At the HSE level, CaBi2Mg2Si3O12 (I41/acd) shows an enthalpy of formation of -2.52 eV/atom.
At the HSE06 with spin-orbit coupling level, BiTeBr (P3m1) shows a ΔEg (smallest vertical gap minus band gap, HSE06 with SOC) of 0.03 eV and a HSE06 energy gap without minus with spin-orbit interaction of 1.09 eV.
As measured, (NH4)2SiF6 (Fm-3m) has a formation enthalpy of -2687 kJ/mol (cubic). At the rev-vdW-DF2 level, (NH4)2SiF6 (Fm-3m) shows an enthalpy of formation of -1.62 eV/atom.
According to r²SCAN, SrTa2Si4O14 (Pc) has a magnetization M of 0.00 μB per atom.
According to phonons alone in r2SCAN, at 300 K, Hf2TiC3 (P-3m1) has an electron MFP at 300 K from r²SCAN of 20.9 nm.
According to r²SCAN, the (201) surface of MnFeN2 (P-4m2) has a γ_surf of 1.48 J m-2.
According to r²SCAN, LiSi2N3 (Cmc21) has an enthalpy of formation of -1.32 eV/atom.
According to r²SCAN, LaAsO (C2/m) has an incompressibility of 81 GPa.
According to HSE, Cs4B6Bi5Sb6 (F23) has a calculated band gap of 0.78 eV.
At the r²SCAN level, the (611) face of La13Bi11O24Se12 (Amm2) shows a γ_surf of 0.83 J m-2.
At the GW (G₀W₀@r2SCAN) level, Ba2Re2O9 (Pnma) (start: r²SCAN) shows a calculated band gap of 4.75 eV.
According to strained cells' levels (r2SCAN, without spin-orbit coupling), ZnInSbTe (Pca21) (temperature: 600, bands: hse06, carriers: holes, doping: 19) has a hole deformation potential Ξh of 2.1 eV.